| crystal | space group | theory | log moment slope with log volume | hydrostatic bulk modulus [GPa] |
|---|---|---|---|---|
| Mn4VW | F-43m | r2SCAN meta-GGA | 3.53 | 140 |
| AuGaTi | P6_3/mmc | r2SCAN meta-GGA | 2.77 | 128 |
| Hf3Mn4P4 | Immm | r2SCAN meta-GGA | 2.10 | 134 |
| AgAl2Fe | P4/mmm | r2SCAN meta-GGA | 2.05 | 117 |
| CeGe2Ru2 | I4/mmm | r2SCAN meta-GGA | 0.90 | 127 |
| Ba8IrZn2 | C2/m | r2SCAN+rVV10 | -0.36 | 10.9 |
| quadruple perovskite BiMn7O12 | Cm | r2SCAN+U | 0.09 | 166 |
| Sc3Hf3FeBi2 | P-62m | r2SCAN meta-GGA | 0.80 | 80.0 |